Simulation summary

GaS, 2D sheet
functional: PBE+D3(BJ)
EA: 3.73 eV